{"formula": "amorphous Si3N4 with 4.3 NH2 and 4.3 NH per nm²", "case": "surface N atom (bonded to 3 Si; 3.7 Å below the adsorbate-free surface's top heavy atom) beside intact adsorbed Zr(NMe2)4, coverage 0.86 per nm²", "xc": "HSE06 ΔSCF on r2SCAN+rVV10 geometries", "remark": "its lab check passed, but had no case like this; one small patch, and a learned potential made the glass; the surface is metastable, as it has a lower form; partly dissociated, with a bond stretched by over 18%; a bond of the surface opens", "core-level N 1s binding energy (from the vacuum level of the adsorbate-free surface, calibrated to one measured line) [eV]": 401.29, "core-level N 1s binding-energy shift (relative to the substrate's own line) [eV]": 0.22}
{"formula": "silanol-terminated SiO2 (α-cristobalite, (101) face) with 4.9 single ≡Si–OH sites per nm²", "case": "N atom (in C12H33N4Ti; bonded to 2 C and Ti; N-C 1.45 to 1.46 Å, N-Ti 1.90 Å; one of 2 alike) of reacted Ti(NEtMe)4 (turned into C12H33N4Ti (with H from the slab, on O)), coverage = 0.61/nm2", "xc": "HSE06 ΔSCF on r2SCAN+rVV10 geometries", "remark": "its lab check passed, but had no case like this; other products may be lower", "core-level N 1s binding energy (from the vacuum level of the adsorbate-free surface, calibrated to one measured line) [eV]": 402.99}